CoGe (P6/mmm) by BEEF-vdW -> volume 14.0 Å^3/atom